Calculated properties

* (1̄11)-oriented monoclinic HfO₂ with a hydroxylated surface holding 2.3 terminal OH, 2.3 bridged OH and 2.3 H₂O per square nanometre, surface O atom (bonded to 2 H and Hf; donating an H bond to O; 0.3 Å above the adsorbate-free surface's top heavy atom; one of 2 alike) beside intact adsorbed hexafluoroacetylacetone (enol), coverage 0.76 per nm²: r2SCAN ΔSCF on r2SCAN+rVV10 geometries (remark: its lab check passed, but had no case like this; at best metastable, as a reacted form is lower; a bond of the surface opens) core-level O 1s binding energy (from the vacuum level of the adsorbate-free surface, calibrated to one measured line) 538.17 eV, core-level O 1s binding-energy shift (relative to the substrate's own line) 3.43 eV, initial-state part of the O 1s shift (relative to the substrate's own line) 1.62 eV, final-state (screening) part of the O 1s shift (relative to the substrate's own line) 1.81 eV